Computed values

r²SCAN + Landauer transport gives Cu at the Σ9 (221)[11̄0] symmetric tilt grain boundary in fcc Al (interstitial, 4.18 solute atoms/nm²) (remark: this method missed its lab check on pure metals' clean boundaries; the solute changed the boundary's structure; may not be converged) a solute-induced increase in specific grain boundary resistance of 0.027 fΩ m², a resistance–area product (RA) of 0.414 fΩ m², an average electron reflection coefficient of 36.4 % and an area-normalized Landauer conductance of 0.8782 ×10¹⁵ S/m². r²SCAN+rVV10 gives anatase TiO₂ with 3 Ti replaced by Si in a supercell of 8 formula units (one SQS realization, zero-stress geometry, s.g. P2, axes in the parent anatase setting with a ≤ b) (remark: this method missed its lab check) a wavenumber of the soft transverse optical phonon polarised along a of 325 cm⁻¹, a b-axis soft-mode frequency of 325 cm⁻¹, a soft-mode wavenumber along c of 431 cm⁻¹, a fraction of the a-axis ionic permittivity due to the soft mode of 0.12, a relative contribution of the soft mode to the lattice dielectric constant along b of 0.12 and a relative weight of the soft mode in the phonon part of the permittivity (E ∥ c) of 0.38.